Compound	Space group	Case	Theory	Remark	Result	experiment
orthorhombic Co₅Fe₃	#25	+1.5% axial strain along [001] at fixed cross-section	DFT-PBE	-	average nearest-neighbour interatomic distance 2.440 Å; shortest Fe–neighbor distance in the first coordination shell 2.424 Å; maximum distance from Fe to its first-shell neighbors 2.493 Å	-
Ni2VSb	Fm-3m	on the lattice of Ni2MnSb	DFT-PBE	-	average nearest-neighbour interatomic distance 2.626 Å; mean bond length between the V site and its 8 nearest neighbours 2.626 Å	-
Pt4SSe4Te3	Pm	+1.2% shear strain between [010] and [001]	r²SCAN+D3(BJ)	-	average nearest-neighbour interatomic distance 2.540 Å; shortest Pt–neighbor distance in the first coordination shell 2.459 Å; maximum distance from Pt to its first-shell neighbors 2.658 Å	-
LaPtSn	F-43m	on the lattice of ThPtSn	DFT-r2SCAN	-	average nearest-neighbour interatomic distance 2.943 Å; mean bond length between the La site and its 4 nearest neighbours 2.943 Å	-
orthorhombic In₂Sr₂O₅	#46	using the Ba₂In₂O₅ cell parameters	DFT-r2SCAN	-	average nearest-neighbour interatomic distance 2.213 Å; mean bond length between the Sr site and its 7 nearest neighbours 2.742 Å	-
monoclinic In₂Sb₂AlP₅	#8	using the In₂Ga₂AlP₅ cell parameters	DFT-PBEsol	-	average nearest-neighbour interatomic distance 2.459 Å; mean bond length between the Sb site and its 4 nearest neighbours 2.709 Å	-
tetragonal barium yttrium tantalate	#123	+2% axial strain along [110] at fixed cross-section	DFT-PBEsol	-	average nearest-neighbour interatomic distance 2.215 Å; shortest Y–neighbor distance in the first coordination shell 2.106 Å; maximum distance from Y to its first-shell neighbors 2.311 Å	-
trigonal Bi₂Se	#164	+3% biaxial strain parallel to (101̄0), zero out-of-plane strain	DFT-r2SCAN	-	average nearest-neighbour interatomic distance 3.001 Å; shortest Se–neighbor distance in the first coordination shell 2.914 Å; maximum distance from Se to its first-shell neighbors 3.499 Å	-
trigonal YGa₂B₃As₆	#156	using the Ga₂InB₃As₆ cell parameters	rev-vdW-DF2	-	average nearest-neighbour interatomic distance 2.289 Å; mean bond length between the Y site and its 6 nearest neighbours 2.896 Å	-
monoclinic IrPt₃Si₄	#8	-1.5% axial strain along [001] at fixed cross-section	DFT-r2SCAN	-	average nearest-neighbour interatomic distance 2.402 Å; shortest Pt–neighbor distance in the first coordination shell 2.403 Å; maximum distance from Pt to its first-shell neighbors 2.923 Å	-
CdMnTe2	R3m	-2.25% uniaxial strain along [11-20], other dimensions held	DFT-PBE	not the ground state	average nearest-neighbour interatomic distance 2.752 Å; shortest Te–neighbor distance in the first coordination shell 2.713 Å; maximum distance from Te to its first-shell neighbors 2.846 Å	-
MgZnF4	Cmmm	+4.5% shear strain between [010] and [001]	DFT-PBE	-	average nearest-neighbour interatomic distance 2.020 Å; shortest F–neighbor distance in the first coordination shell 2.011 Å; maximum distance from F to its first-shell neighbors 2.106 Å	-
ReWS₂Se₂	-	2D sheet	DFT-PBE	-	average nearest-neighbour interatomic distance 2.442 Å; thickness excluding van der Waals radii 3.478 Å; a-axis length 3.205 Å; cell parameter along the b axis 5.650 Å; mean bond length between the W site and its 6 nearest neighbours 2.498 Å	-
hcp cobalt	#194	+3.6% biaxial strain parallel to (0001), zero out-of-plane strain	DFT-PBEsol	-	average nearest-neighbour interatomic distance 2.465 Å; shortest Co–neighbor distance in the first coordination shell 2.465 Å; maximum distance from Co to its first-shell neighbors 2.543 Å	-
monoclinic Al₄Mo₆Nb₅Ta	#5	+2.4% biaxial strain parallel to (001), zero out-of-plane strain	DFT-r2SCAN	-	average nearest-neighbour interatomic distance 2.629 Å; shortest Ta–neighbor distance in the first coordination shell 2.554 Å; maximum distance from Ta to its first-shell neighbors 3.214 Å	-
orthorhombic In₂Al₂PBi₃	#25	sheared by +1.5% between the [001] and [100] axes	DFT-PBEsol	-	average nearest-neighbour interatomic distance 2.617 Å; shortest Bi–neighbor distance in the first coordination shell 2.727 Å; maximum distance from Bi to its first-shell neighbors 2.879 Å	-
cubic MnKCsF₆	#216	using the CsRbMnF₆ cell parameters	DFT-PBEsol	-	average nearest-neighbour interatomic distance 2.102 Å; mean bond length between the K site and its 12 nearest neighbours 3.093 Å	-
monoclinic AlIn₂Cu₃O₆	#12	+4.5% biaxial strain parallel to (010), zero out-of-plane strain	DFT-PBEsol	-	average nearest-neighbour interatomic distance 1.980 Å; shortest In–neighbor distance in the first coordination shell 2.202 Å; maximum distance from In to its first-shell neighbors 2.269 Å	-
monoclinic GeSi₂N₄	#6	+1.6% axial strain along [100] at fixed cross-section	DFT-PBEsol	-	average nearest-neighbour interatomic distance 1.763 Å; shortest N–neighbor distance in the first coordination shell 1.728 Å; maximum distance from N to its first-shell neighbors 1.849 Å	-
tetragonal Cu₃IrNb₄	#123	using the Zr₄IrCu₃ cell parameters	DFT-PBEsol	-	average nearest-neighbour interatomic distance 2.802 Å; mean bond length between the Nb site and its 8 nearest neighbours 2.804 Å	-
Sb2Pb2O7	Fd-3m	+2% uniaxial strain along [110], other dimensions held	DFT-PBE	-	average nearest-neighbour interatomic distance 2.139 Å; shortest Pb–neighbor distance in the first coordination shell 2.291 Å; maximum distance from Pb to its first-shell neighbors 2.444 Å	-
trigonal ScBN₂	#156	using the InBN₂ cell parameters	DFT-PBEsol	-	average nearest-neighbour interatomic distance 1.711 Å; mean bond length between the Sc site and its 4 nearest neighbours 2.042 Å	-
cubic Al₄CuCdO₈	#216	+2% biaxial strain parallel to (001), zero out-of-plane strain	DFT-PBE	-	average nearest-neighbour interatomic distance 1.972 Å; shortest Cu–neighbor distance in the first coordination shell 2.061 Å; maximum distance from Cu to its first-shell neighbors 2.061 Å	-
gallium(III) sulfide	-	2D sheet	DFT-PBE	-	average nearest-neighbour interatomic distance 2.422 Å; thickness excluding van der Waals radii 5.726 Å; a-axis length 3.566 Å; mean bond length between the Ga site and its 6 nearest neighbours 2.518 Å	-
Ga2PSb	P-4m2	on the lattice of Ga2PAs	DFT-PBE	-	average nearest-neighbour interatomic distance 2.414 Å; mean bond length between the Sb site and its 4 nearest neighbours 2.531 Å	-
Sr2TiNbO6	P4/mmm	+3% shear strain between [110] and [001]	DFT-r2SCAN	-	average nearest-neighbour interatomic distance 2.130 Å; shortest Ti–neighbor distance in the first coordination shell 1.977 Å; maximum distance from Ti to its first-shell neighbors 1.991 Å	-
ScAl2GaO6	R3	+3.38% shear strain between [1-100] and [0001]	DFT-r2SCAN	-	average nearest-neighbour interatomic distance 1.893 Å; shortest Al–neighbor distance in the first coordination shell 1.851 Å; maximum distance from Al to its first-shell neighbors 2.008 Å	-
Sc2GaN3	P-3m1	on the lattice of Sc2AlN3	DFT-PBEsol	-	average nearest-neighbour interatomic distance 2.159 Å; mean bond length between the Ga site and its 6 nearest neighbours 2.129 Å	-
rhombohedral GaInO₃	#161	+4.5% axial strain along [0001] at fixed cross-section	DFT-PBEsol	-	average nearest-neighbour interatomic distance 1.993 Å; shortest Ga–neighbor distance in the first coordination shell 1.956 Å; maximum distance from Ga to its first-shell neighbors 2.164 Å	-
tetragonal ordered Ti₀.₅Zr₀.₅C	#123	using the HfZrC₂ cell parameters	DFT-PBEsol	-	average nearest-neighbour interatomic distance 2.320 Å; mean bond length between the Ti site and its 6 nearest neighbours 2.320 Å	-
tetragonal NiCuIrRu	#99	using the RuIrCuAl cell parameters	DFT-PBEsol	-	average nearest-neighbour interatomic distance 2.524 Å; mean bond length between the Ni site and its 8 nearest neighbours 2.511 Å	-
B1 lithium chloride	-	-	DFT-r2SCAN	doubtful	average nearest-neighbour interatomic distance 2.541 Å; a-axis length 5.081 Å; mean bond length between the Li site and its 6 nearest neighbours 2.541 Å	a = 5.14 Å (298 K)